Computed values

| Compound | Case | Method | Remark | Result |
|---|---|---|---|---|
| amorphous In-Ga-Zn-O (In:Ga:Zn = 1:1:4) | O atom (bonded to 2 In and 1 Ga at 1.87 to 2.17 Å), quenched structure 1, no defects | r2SCAN | such values missed their lab check; a learned potential made the glass | ¹⁷O quadrupole coupling constant (C_Q) 3.84 MHz; quadrupole asymmetry parameter η 0.40 |
| amorphous InGaZnO4 of low density (5.24 g/cm³) | O atom (bonded to 1 In, 1 Ga and 1 Zn at 1.92 to 2.17 Å), defect-free, quenched sample 2 | HSE06 on r²SCAN geometries | such values missed their lab check; a learned potential made the glass | ¹⁷O quadrupole coupling constant (C_Q) 3.89 MHz |